First-principles data

Calculations on Al(C2H5)3 adsorbed on Al-terminated RuAl(100) precovered with 1.9 dmbd per nm² (1.61 nm² cell, dmbd: 2,3-dimethylbutadiene) with optB88-vdW//rev-vdW-DF2 (remark: the same calculation in rev-vdW-DF2 missed its lab check on clean surfaces; the clean surface's cell may differ in width) yield a change in adsorption energy from the clean surface (positive if weaker) of 0.64 eV.
Calculations on Ru on the Si site at the (114)[11̄0] symmetric tilt grain boundary in C11b WSi₂ (1 solute atom per 0.82 nm²) with GGA-PBEsol (remark: not checked against measurements; the fracture surfaces are metastable) yield a Rice-Wang change in the work of separation per solute atom (negative if embrittling) (solute at its most stable site on either fracture surface) of 1.08 eV.
Calculations on an O atom (bonded to 1 In and 2 Ga; 2.98 Å from the defect) at an O vacancy holding one H (charge +1; as H on metal; the missing O was bonded to 1 In and 2 Ga; nearest metals Ga at 1.6 Å, In at 2.3 Å, Ga at 2.7 Å, Ga at 2.9 Å and Ga at 3.2 Å) in amorphous In-Ga oxide (In:Ga = 1:5) with HSE06 on r2SCAN geometries (remark: such values missed their lab check; a learned potential made the glass; includes a lasting rearrangement of the glass) yield a quadrupole coupling C_Q of ¹⁷O of 6.68 MHz.
With r2SCAN ΔSCF on r2SCAN+rVV10 geometries, we obtain for a C atom (in CH3; bonded to 3 H, and to 3 Co of the surface) of the adsorbed product of the step InMe3 → InMe2* + Me* on bare (0001)-oriented cobalt surface (θ = 1.19 nm⁻²) (remark: not checked against measurements; the product may have lower forms) a core-level C 1s binding-energy shift (relative to C bonded to 3 H and In in gaseous InMe3, after adding the adsorbate-free surface's work function) of -0.59 eV, an initial-state part of the C 1s shift (relative to C bonded to 3 H and In in gaseous InMe3, after adding the adsorbate-free surface's work function) of 2.17 eV and a final-state (screening) part of the C 1s shift (relative to C bonded to 3 H and In in gaseous InMe3, after adding the adsorbate-free surface's work function) of -2.76 eV.
Calculations on the gas-phase formation of PtBrCl(CO)₂ and HCl from PtCl₂(CO)₂ and HBr by protonolysis with PBE0-D3(BJ)//ωB97X-D3(BJ) (remark: the same calculation in ωB97M-V missed its lab check on activation energies) yield an activation enthalpy at 298 K (from separated reactants, singlet path) of 44.3 kJ/mol.
Calculations on the band of the antisymmetric deformation of CH3 bonded to Si (6 modes per cell) at the reacting site before the step O-SiMe3* + SiCl4 → O-SiCl3* + SiMe3Cl (earlier: SiMe3(NMe2) binds at O-H and loses NMe2 as HNMe2) on hydroxylated (101) face of α-cristobalite SiO₂ with 4.9 OH nm⁻² present as single silanols (cell area 1.6 nm²) with rev-vdW-DF2 (remark: not checked against measurements) yield an infrared intensity (per cell, field normal to the surface) of 9.1 km/mol.
Calculations on the reaction SiH2Cl* → SiH2* + Cl* (further dissociation; following SiH2Cl2 → SiH2Cl* + Cl*; the grafted Si is bonded to one Pt of the surface) on bare Pt(111) facet (1.07 nm² surface cell) with RPBE//r2SCAN+rVV10 (remark: not checked against measurements; its electronic state is in doubt) yield a reaction energy of 0.19 eV and a reaction energy (to the product, at the best site found) of 0.32 eV.
With optB88-vdW//rev-vdW-DF2, we obtain for the reaction Si3H8* → SiH3SiH2* + SiH3* on Ni-terminated δ-Ni2Si(100) (axes b < a < c) precovered with 2.9 CH2CHCH2 per nm² (surface cell area 1.05 nm²) (remark: the same calculation in rev-vdW-DF2 missed its lab check on clean surfaces' barriers; the layer rearranges into a higher form than its reference, and a lower one may exist) an energy of the transition state relative to the gas-phase reactant of -1.22 eV.
Calculations on an O atom (neighbours Zn at 1.95 Å (which has 4 O), Zn at 2.02 Å (5 O), Zn at 2.06 Å (5 O), In at 2.29 Å (4 O); 2.26 Å from the defect) at an O vacancy with one H 4.0 Å away (charge -1; as H on metal; the missing O was bonded to 4 Zn; the metals nearest to the vacant site are In at 1.9 Å, Zn at 2.0 Å, Zn at 2.0 Å, Zn at 2.0 Å and In at 3.2 Å) in In-Zn-O in the amorphous phase (In:Zn at. ratio 1:5) with HSE06 on r2SCAN geometries (remark: such values missed their lab check; a learned potential made the glass; it may ionize in a larger cell; metals trap two of the electrons, and in HSE06 such forms are almost never as stable as charge +1) yield a quadrupole coupling C_Q of ¹⁷O of 3.41 MHz and a field-gradient asymmetry η of 0.18.
With r2SCAN+rVV10, we obtain for an I atom (in I2Si; bonded to Si, and to Co of the surface) of reacted SiI4 (split into I2Si (on Co and Si) and 2 × I (on Co and Si)) on bare CoSi2(111), ending in a Si-Co-Si trilayer (coverage 0.91 per nm²) (remark: other products may be lower) a bond length I-Si of 2.74 Å, a bond length I-Co (to the surface) of 2.63 Å and a height above the adsorbate-free surface's top heavy atom of 2.1 Å.
With HSE, we obtain for a defect pair of a hafnium dopant on an indium site and an oxygen self-interstitial in bixbyite In₂O₃ in Ia3̄ (charge 0, spin 1/2, on the In site with 6 O at a mean 2.19 Å, about C1 symmetry, nucleus: In with 6 O at 2.09 to 2.22 Å, 3.8 Å from the atom with the most spin) (remark: this charge is never the stable one) a quadrupole coupling eQVzz/h of ¹¹⁵In of 146 MHz, a field-gradient asymmetry η of 0.79, a net spin on the atom (in its Voronoi cell) of 0.001 electrons, a net s spin on the atom (in its PAW sphere) of -0.002 electrons and a net d spin on the atom (in its PAW sphere) of 0.002 electrons.
With HSE, we obtain for a manganese dopant on a silicon site in zinc-blende Si₀.₅Ge₀.₅ in F4̄3m (an ordered alloy, charge -1, spin 2, about Cs symmetry, nucleus: Ge with 3 Si at 2.36 to 2.40 Å and 1 Mn at 2.47 Å, 2.47 Å from the atom with the most spin, mean of 2 alike) (remark: may be spin-contaminated; the isotropic part lacks core polarization) an isotropic ⁷³Ge hyperfine coupling a of 8.41 MHz and an axial ⁷³Ge hyperfine coupling b (A∥ = a + 2b) of 0.87 MHz.
Calculations on H-doped stepped Ru(101̄5) (one substitutional dopant in the top plane) (H off-centre in the vacancy, vacancy formation energy included) with rev-vdW-DF2 yield a height of H above the clean surface's top atoms of 0.67 Å, a displacement of H from the lattice site of 1.83 Å, a distance from H to the nearest Ru of 1.81 Å, a Bader charge of H of -0.25 e and a largest displacement of a host atom of 0.09 Å.
Calculations on the protolysis transition state (Ga(CH₃)₃ + (CH₃)₂NNH₂ → Ga(CH₃N(CH₃)NH)(CH₃)₂ + CH₄, gas phase) (reaction path with spin multiplicity 1) with ωB97X-D3(BJ) yield a Ga-C distance (breaking bond) of 2.25 Å, a Ga-C Mayer bond order (breaking bond) of 0.52, a H-N distance (breaking bond) of 1.33 Å, a H-N Mayer bond order (breaking bond) of 0.37, a Ga-N distance (forming bond) of 2.01 Å and a Ga-N Mayer bond order (forming bond) of 0.60.
Calculations on nitrogen substituting for oxygen near the interface of amorphous HfO₂ on amorphous InGaZn₄O₇ (0.8 Å from interface 2 in a-InGaZn₄O₇, coordinated by 1 Hf, 1 In and 2 Zn) with HSE (remark: one site in one model; includes a wider rearrangement of the stack; not converged with the cell's size; this method missed its lab check; includes rebonding) yield a vertical level above valence band of amorphous InGaZn4O7 (charge +5 to +4) of 2.78 eV, a relaxation energy after the vertical transition (charge +5 to +4) of 1.54 eV, a vertical level above valence band of amorphous InGaZn4O7 (charge +4 to +5) of 0.22 eV, a relaxation energy after the vertical transition (charge +4 to +5) of 1.03 eV and a mass-weighted displacement ΔQ between the charge states (+5/+4) of 19.5 amu^½ Å.
With r2SCAN+rVV10 with HSE06 band edges, we obtain for a bismuth dopant on a germanium site in α-GeSe (remark: spin-orbit coupling matters here, and is left out; this method missed its lab check) a transition level above valence band (+1/-1) of 1.16 eV and a transition level below conduction band (+1/-1) of 0.19 eV.
Calculations on an O atom (bonded to 4 Zn; 3.95 Å from the defect) at interstitial H (charge -1; as a hydroxyl; nearest metals Zn at 2.5 Å, Zn at 2.5 Å, In at 2.7 Å, In at 2.9 Å and Zn at 3.0 Å) in In-Zn-O in the amorphous phase (In:Zn at. ratio 1:2) with HSE06 on r2SCAN geometries (remark: such values missed their lab check; a learned potential made the glass; it may ionize in a larger cell; metals trap two of the electrons, and in HSE06 such forms are almost never as stable as charge +1; includes a lasting rearrangement of the glass) yield a quadrupole coupling C_Q of ¹⁷O of 1.54 MHz.
Calculations on an O atom (bonded to 2 Ga and 1 Zn; to 2 Ga and 2 Zn without the defect; 2.68 Å from the defect) at an O vacancy holding one H (charge +1; as H on metal; the missing O was bonded to 1 Ga and 2 Zn; nearest metals Zn at 1.7 Å, Zn at 1.8 Å, Ga at 2.9 Å, Zn at 3.0 Å and Zn at 3.5 Å) in Ga-Zn-O in the amorphous phase (Ga:Zn at. ratio 1:5) with r²SCAN (remark: not checked against measurements; a learned potential made the glass; without the cell's charged background, about 0.2 eV higher per unit of positive charge; with the core hole its sign may differ) yield an initial-state O 1s binding-energy shift (relative to its element's mean in the defect-free film) of 0.27 eV and an initial-state O 1s binding-energy shift (relative to the same atom without the defect) of 0.23 eV.
Calculations on nitrogen substituting for oxygen together with added fluorine near the amorphous Al₂O₃/amorphous InGaZnO₄ interface (in the amorphous InGaZnO₄, 2.5 Å away from interface 1) with HISS (remark: one site in one model; shallow levels aren't counted; includes a wider rearrangement of the stack; a more oxidized form may be more stable) yield a stable charge with the Fermi level at the VBM of amorphous InGaZnO4 of 4 e.
With r²SCAN, we obtain for an O atom (neighbours Ga at 1.87 Å (which has 4 O), Ga at 1.89 Å (4 O), Ga at 1.92 Å (5 O)) in Ga-Zn-O in the amorphous phase (Ga:Zn at. ratio 2:1) (pristine, quenched model 6) (remark: not checked against measurements; a learned potential made the glass) an initial-state O 1s binding-energy shift (relative to its element's mean in the defect-free film) of 0.46 eV.
Calculations on an F atom (bonded to Al of the surface; the lower in binding energy of 2 such) of reacted MoF6 (split into F4Mo (on Al and N) and 2 × F (on Al)) on bare AlN(10-10) (coverage 1.08 per nm²) with PBEsol ΔSCF on r2SCAN+rVV10 geometries (remark: its lab check passed, but had no case like this; other products may be lower) yield a core-level F 1s binding energy (from the vacuum level of the adsorbate-free surface, calibrated to one measured line) of 688.51 eV.
Calculations on C grain-boundary diffusion in fcc Ir along the Σ5 (310)[001] symmetric tilt boundary with GGA-PBEsol (remark: the same calculation in r2SCAN missed its lab check) yield an activation energy including any defect formation (along [001]) of 0.77 eV, an activation energy including any defect formation (along [1-30]) of 1.08 eV, an activation energy in the easiest direction minus the bulk's of -0.97 eV and an activation energy in the easiest direction minus the bulk's, plus the segregation energy of -2.82 eV.
Calculations on the aqueous oxidation of the Si-B bond of SiH2(OH)-BH3⁻ (a cluster model of boron-doped silicon) by H2O2 with NH3 (one-step oxidation by 1 molar preassociated etchant with 3 added explicit waters) with ωB97M-V/SMD//B3LYP-D4 (remark: this method missed its lab check) yield an electronic energy of the reactant complex relative to the separated reactants of -42.2 kJ/mol, an electronic energy of the transition state relative to the separated reactants (Si-O forms, B-O forms, Si-B breaks and O-O breaks) of 51.2 kJ/mol and an electronic energy of the product complex relative to the separated reactants of -543.1 kJ/mol.
Calculations on the gas-phase protolysis NbH3Cp2 + HCl → NbH2Cp2Cl + H2 with transition-state theory with Eckart tunneling on ωB97M-V//ωB97X-D3(BJ) (remark: this method missed its lab check on rates) yield a log10 of the reaction probability per collision (100 °C, high-pressure limit) of -12.8, a log10 of the reaction probability per collision (200 °C, high-pressure limit) of -10.8, a log10 of the reaction probability per collision (300 °C, high-pressure limit) of -9.4 and a log10 of the reaction probability per collision (400 °C, high-pressure limit) of -8.5.
With r²SCAN, we obtain for an In atom (bonded to 5 O; 3.51 Å from the defect) at an O vacancy holding one H (charge -1; as H on metal; the missing O was bonded to 3 In and 1 Ga; nearest metals In at 1.8 Å, Ga at 1.9 Å, In at 2.4 Å, In at 2.8 Å and In at 3.4 Å) in amorphous In-Ga-Zn-O (In:Ga:Zn = 10:1:1) (remark: such values missed their lab check, which had only other elements; a learned potential made the glass; it may ionize in a larger cell; metals trap two of the electrons, and in HSE06 such forms are almost never as stable as charge +1) a quadrupole coupling C_Q of ¹¹⁵In of -146 MHz and a field-gradient asymmetry η of 0.76.
Calculations on a cobalt dopant on a titanium site in rutile TiO₂ (charge -2, spin 3/2, about D2h symmetry, nucleus: O with 3 Ti at 1.95 to 1.97 Å, 4.53 Å from the atom with the most spin, mean of 2 alike) with DD-PBE0 on HSE06 geometries yield an isotropic ¹⁷O hyperfine coupling a of -0.21 MHz, an axial ¹⁷O hyperfine coupling b (A∥ = a + 2b) of -0.20 MHz, a quadrupole coupling eQVzz/h of ¹⁷O of 1.34 MHz and a net spin on the atom (in its Voronoi cell) of 0.002 electrons.
With RPBE, we obtain for VN in Fm3̄m (under [110] uniaxial tensile stress) (remark: in r2SCAN the structure is unstable, or nearly so, even before it's strained) a true tensile stress (at 30% tensile strain) of 46.4 GPa, a true tensile stress (at 32.5% tensile strain) of 47.3 GPa, a true tensile stress (at 35% tensile strain) of 47.6 GPa, a true tensile stress (at 37.5% tensile strain) of 47.7 GPa, a true tensile stress (at 40% tensile strain) of 47.5 GPa and a true tensile stress (at 42.5% tensile strain) of 47.1 GPa.
Calculations on I migration by the interstitial mechanism in CoSi in P213 (at rest I takes a site of Si and pushes that atom out, under 1 bar of I2, as if the solution stayed dilute and no compound formed) with PBEsol + harmonic transition-state theory on rescaled r2SCAN geometries and vibrations (remark: not checked against measurements; the small cell strains the interstitial, raising its energy; the small cell strains the saddle, raising its energy; one saddle of the network is mostly a move of host atoms, with an assumed prefactor) yield a log10 of the permeability in atoms/(m s) (100 °C) of -170.0, a log10 of the permeability in atoms/(m s) (400 °C) of -87.1 and a log10 of the permeability in atoms/(m s) (800 °C) of -48.6.
Calculations on the band of the bend of OH bonded to Ga (the lower in wavenumber of 2 such; one mode per cell) at the reacting site after the step O-ZrCl3* + H2O → O-ZrCl2(OH)* + HCl (earlier: ZrCl4 binds at O-H and loses Cl as HCl) on amorphous InGaZnO4 with 6.9 OH per nm² (1.2 nm² cell) with GGA-PBEsol (remark: not checked against measurements; one small patch, and a learned potential made the glass; other bonds also changed, which the equation doesn't show; the product may have lower forms; rough, from few k-points) yield an infrared intensity (per cell, summed over both in-plane directions) of 110 km/mol.
With RPBE//r2SCAN+rVV10, we obtain for the reaction ZrCp(NMe2)3 → Zr(C5H5)(NMe2)2* + NMe2* (dissociative adsorption) on bare Si(100), with buckled dimers (p(2×2)) (1.18 nm² cell) (remark: r2SCAN+rVV10 missed its lab check on barriers; crowded by its periodic images) an activation barrier (from the adsorbed state) of 0.47 eV, a transition-state energy (relative to the separated reactants) of -0.29 eV and a reverse barrier of 0.63 eV.
Calculations on the reaction NH3* → NH2* + H* on Rh(111) precovered with 1.9 (EtCp) per nm² (1.57 nm² cell) with rev-vdW-DF2 (remark: this method missed its lab check on clean surfaces' barriers) yield an activation barrier from the adsorbed reactant of 1.12 eV, a reverse activation barrier from the separately adsorbed products of 1.14 eV and an energy of the transition state relative to the gas-phase reactant of 0.42 eV.
Calculations on Cd migration by the interstitial mechanism in V2AlC in P63/mmc with r²SCAN yield a magnetic moment of Cd (in the lowest state) of 0 μB, a relaxation volume (in the lowest state) of 21.0 Å³, a shortest Cd-V distance (in the lowest state) of 2.75 Å and a shortest Cd-Al distance (in the lowest state) of 2.87 Å.